DFT results

1. amorphous SiO2 with 4.1 OH/nm², reaction O-H* + MoCl5 → O-MoCl4* + HCl at a full inhibitor layer of benzoic acid (bound by PhCOOH + OH* → C7H5O2* + H2O; 3.4 per nm²), cell footprint 1.45 nm²: r²SCAN+rVV10 (remark: one patch of a glass that a learned potential made; the slab has a lower form) Bader charge on the reacting O atom in the transition state -1.43 e, Bader charge on the reacting H atom in the transition state 0.57 e, Bader charge on the reacting Mo atom in the transition state 2.08 e, Bader charge on the reacting Cl atom in the transition state -0.59 e
2. amorphous HfO2 with 6.7 OH/nm², reaction Hf(NMe2)4 → HfC8H24N4(H)* (in which the surface's O-H bond parts, with what it took from the surface in brackets; Hf(NMe2)4 = tetrakis(dimethylamido)hafnium) at a full inhibitor layer of butanoic acid (bound by nPrCOOH + OH* → C4H7O2* + H2O; 5.0 per nm²), less one molecule per cell,, cell footprint 1.19 nm²: r²SCAN+rVV10 (remark: one patch of a glass that a learned potential made) Bader charge on the reacting O atom in the transition state -1.33 e, Bader charge on the reacting H atom in the transition state 0.56 e, Bader charge on the reacting N atom in the transition state -1.18 e